DFT results

Formula	Space group	Case	Functional	Remark	Theoretical bandgap energy [eV]
InAl3P3As	Amm2, No. 38	at 1 GPa	LMBJ	-	1.51
Ga4AlP4Sb	Imm2, No. 44	-1% biaxial strain in the (001) plane	B1WC	-	1.38
YMn2Si2	Fmmm, No. 69	-	vdW-DF-cx	-	0.00
Sn3TeSe8	R-3m, No. 166	-	HSE06+D3(BJ)	doubtful: the gap is so narrow that the bands may be crossed or inverted	0.08
Ag2SeS	Cm, No. 8	-	hybrid DFT (HSE06)	doubtful: it relaxed to a cell whose proportions differ from the given one's by over 8%	0.00
AgCu2GaO4	I-42m, No. 121	-	MS1	-	0.42
ZrAuAl	P6_3mc, No. 186	-	DFT (LDA)	-	0.00
ellisite (Tl3AsS3)	-	on the lattice of Tl3SbS3	DFT-PBEsol	-	0.95